First-principles data

At the PBEsol level, a neutral tellurium vacancy defect (VTe) (next to 3 Cd and 3 Pb) in CdPb2Te3 (space group P-3m1) (24-atom supercell, referenced to the pure elements) shows a formation energy of 1.80 eV.
According to HSE06, the (11-20) face of SnZr2 (space group P6_3/mmc) (10.0 Å thick layer) (remark: doubtful: it includes the strain energy of another functional's geometry) has a surface energy of 1.46 J/m2.
At the PBEsol level, Ga3Ni12V (space group P4/mmm) shows a density of states within about 0.4 eV of the Fermi level of 0.891 states/eV per atom, a spin polarisation near the Fermi level of -12.63 %, a shear modulus (Hill average) of 95.87 GPa, a Young's modulus (Hill average) of 250.5 GPa, an elastic constant C11 of 293.3 GPa and an elastic constant C12 of 177.0 GPa.
According to PBEsol, substitutional silver on the calcium site (AgCa) in kutnohorite C2CaMnO6 (on 1 of 4 sublattice sites) has a net spin moment of the cell of 19 μB and a largest spin moment on one atom of 4.406 μB.
At the PBEsol+DMFT level, substitutional platinum on the iridium site (PtIr) (site 1 of 2) in Co3Ir3W2 (space group Amm2) (on 1 of 12 sublattice sites) shows a largest lasting moment of a d shell in the paramagnet of 0.386 μB and a largest instantaneous moment of a d shell of 1.512 μB.
According to r2SCAN, La2Rh4Sb3Zr (space group P-4m2) has a lattice constant a of 4.399 Å and a lattice constant c of 11.19 Å.
According to PET-MAD-S 1.6 (machine-learned potential), a neutral copper vacancy defect (VCu) (next to 12 Cu) in Cu7Ge (space group Fm-3m) (32-atom host supercell, Ge-rich regime) has a formation energy of 0.95 eV.
According to PBEsol, the (11-20) surface of BaFeTeO6 (space group P312) (5.1 Å film) has an electron affinity of 5.73 eV.
According to rVV10, a 2D sheet of Cl2Ni (space group P6_3mc) (number of layers: 2) has a mean electron effective mass of 1.25 m_e.
According to PBEsol, a neutral scandium-on-magnesium antisite defect (ScMg) in MgNiPdSc (space group F-43m) (supercell of 32 atoms) has a density of states within about 0.4 eV of the Fermi level of 0.619 states/eV per atom.
At the LDA level, Ca2Ir3Rh (space group R-3m) (remark: doubtful: it includes the strain energy of another functional's geometry) shows a formation energy of -0.42 eV/atom.
At the WC level, Y4Ag (space group I4/mmm) shows a density of states within about 0.2 eV of the Fermi level of 1.512 states/eV per atom.